Calculated properties

HfPt$_{5}$P (P4/mmm) was studied in DFT-r2SCAN, where its inverse absorption coefficient α⁻¹ at 30.4 nm from time-dependent density functional theory equals 8.3 nm, its inverse absorption coefficient α⁻¹ at 58.4 nm from time-dependent density functional theory equals 5.7 nm, its reflectance at a wavelength of 30.4 nm from time-dependent density functional theory equals 3.3 % and its reflectance at a wavelength of 58.4 nm from time-dependent density functional theory equals 19.7 %.

CoRhS4 (P21/c) was studied in DFT-r2SCAN, where its inverse absorption coefficient α⁻¹ at 30.4 nm from time-dependent density functional theory equals 33.5 nm, its inverse absorption coefficient α⁻¹ at 58.4 nm from time-dependent density functional theory equals 7.6 nm, its reflectance at a wavelength of 30.4 nm from time-dependent density functional theory equals 0.60 % and its reflectance at a wavelength of 58.4 nm from time-dependent density functional theory equals 29.4 %.

Within DFT-r2SCAN, EuIr$_{2}$Si$_{2}$ (I4/mmm) is found to have an inverse absorption coefficient α⁻¹ at 30.4 nm from time-dependent density functional theory of 19.2 nm, an inverse absorption coefficient α⁻¹ at 58.4 nm from time-dependent density functional theory of 10.4 nm, a reflectance at a wavelength of 30.4 nm from time-dependent density functional theory of 1.37 % and a reflectance at a wavelength of 58.4 nm from time-dependent density functional theory of 10.6 %.

Within DFT-r2SCAN, spinel ZnCr$_{2}$S$_{4}$ (Fd$\bar{3}$m) is found to have an inverse absorption coefficient α⁻¹ at 30.4 nm from time-dependent density functional theory of 79.5 nm, an inverse absorption coefficient α⁻¹ at 58.4 nm from time-dependent density functional theory of 12.2 nm, a reflectance at a wavelength of 30.4 nm from time-dependent density functional theory of 0.18 % and a reflectance at a wavelength of 58.4 nm from time-dependent density functional theory of 14.2 %.